rhombohedral MoS2, Al-on-Mo substitution (Al(Mo)) by r2SCAN+rVV10 with HSE06 band edges (remark: a charge may not be stable; this method missed its lab check) => lowest stable charge -3 e
MFM capacitor at V = 0 (film: Pca21 Hf0.5Zr0.5O2 (001), both electrodes: TiN (111) with Ti termination), 8 cation planes thick, ordered alloy, rock-salt TiN strained to fit the film, abrupt single-domain model, polarization counted from cubic fluorite, with 1 O added for each outermost cation at its top interface, polarized toward the top interface by r2SCAN+rVV10 (remark: not checked against measurements; the reference film became distorted at an interface; includes any change in the interface's reconstruction) => energy change from the stoichiometric interface (relative to O2 at 0 K, uncorrected) -5.39 eV per O added
aqueous-phase hydrolysis of the Al-Sb linkage by water in the Al(OH)2(H2O)-SbH2 cluster representing AlSb, 3 further explicit waters, in pure water, hydrolysis by r2SCAN-D4/SMD//B3LYP-D4 (remark: this method missed its lab check; the metal has fewer neighbors than in many solids, so may react far more easily than its film; the metal may hold too few waters; ωB97M-V's barriers on metals are below measured ones) => Gibbs energy barrier at 25 °C (largest rise from the reactants or any minimum reached first) 21.9 kJ/mol, log10 of the Eyring rate per bond in s⁻¹ (25 °C, in pure water) 9.0
zinc-blende GaAs (space group F-43m, #216), Si-on-As substitution (Si(As)), charge -1, no free-carrier scattering, 1e20 defects/cm³ by r2SCAN + T-matrix and Boltzmann transport (remark: this method missed its lab check on dopants that give free carriers; the defect's scattering is probably a little low) => reduction of the lattice thermal conductivity at 300 K 15 %, added thermal resistivity at 300 K 4.1 m K/kW
ligand-exchange pathway from SiH2I2 + AlH3 to SiH3I + AlH2I in the gas phase by transition-state theory with Eckart tunneling on r2SCAN-D4//ωB97X-D3(BJ) (remark: not checked against measurements; overstated, as the saddle lies below the reactants) => log10 of the rate constant in cm³ molecule⁻¹ s⁻¹ (100 °C, high-pressure limit) -12.2, log10 of the rate constant in cm³ molecule⁻¹ s⁻¹ (200 °C, high-pressure limit) -12.5, log10 of the rate constant in cm³ molecule⁻¹ s⁻¹ (300 °C, high-pressure limit) -12.6, log10 of the rate constant in cm³ molecule⁻¹ s⁻¹ (400 °C, high-pressure limit) -12.7
gas-phase dissociative ionization e⁻ + GaMe2(dmp) → GaMe2 + dmp⁺ (rearranged) + 2 e⁻, dmp: 3-dimethylaminopropyl by ωB97M-V//ωB97X-D3(BJ) (remark: not checked against measurements) => thermochemical threshold energy at 0 K 8.77 eV
H-passivated Si(100)-2×1 with each dimer atom bonded to one H, (1,3-cyclohexadiene)(p-cymene)ruthenium adsorbed, 1.18 nm² cell by rev-vdW-DF2//r2SCAN+rVV10 (remark: not checked against measurements; crowded by its periodic images) => molecular adsorption energy (negative if bound) -0.74 eV
a-InZnO (In:Zn = 1:1), In atom (bonded to 6 O; 3.42 Å from the defect) at an O vacancy (charge 0; the missing O was bonded to 2 In and 1 Zn; nearest metals Zn at 1.7 Å, In at 1.7 Å, In at 2.1 Å, In at 3.2 Å and In at 3.4 Å) by r²SCAN (remark: such values missed their lab check, which had only other elements; a learned potential made the glass) => quadrupole coupling C_Q of ¹¹⁵In 180 MHz, field-gradient asymmetry η 0.64
gaseous O2⁻, doublet, anion of: oxygen by ωB97X-D3(BJ) => O-O distance 1.326 Å
Si dangling bond (back-bonded to two Ge and one Si) near the HfO2/SiO2/Si0.75Ge0.25(001) interface with Si0.75Ge0.25 strained to Si, 0.6 Å into the Si0.75Ge0.25 from interface 4, the lower (001) face of Si0.75Ge0.25 against SiO2, total charge 0, reaction: Si• + HF → Si-F + H by r²SCAN (remark: one path at one site in one model; the released atom ends up bonded, not free; not checked against measurements) => energy of the initial state relative to the neutral dangling bond alone and HF in the gas -0.20 eV, energy of the final state relative to the neutral dangling bond alone and HF in the gas -0.32 eV, reaction energy from separated reactants to separated products 0.48 eV
HfSiO4 (space group I41/amd), interstitial H next to interstitial H, charge -2, atom: O with 1 Si at 1.73 Å and 2 Hf at 2.08 to 2.10 Å, 2.1 Å from the defect by r²SCAN => Bader charge of O (ground state) -1.40 e, change in the Bader charge of O (from the perfect crystal) 0.08 e
amorphous In-Ga-Zn oxide (In:Ga:Zn = 1:2:1), O atom (of a hydroxyl; neighbours Ga at 1.85 Å (which has 4 O), Zn at 1.95 Å (4 O); H at 1.008 Å; 1.01 Å from the defect) at interstitial H (charge -1; as a hydroxyl; nearest metals Zn at 2.4 Å, Ga at 2.5 Å, Zn at 2.6 Å, Ga at 2.7 Å and Zn at 2.7 Å) by r²SCAN (remark: such values missed their lab check; a learned potential made the glass; it may ionize in a larger cell; metals trap two of the electrons, and in HSE06 such forms are almost never as stable as charge +1) => quadrupole coupling C_Q of ¹⁷O 5.42 MHz, field-gradient asymmetry η 0.60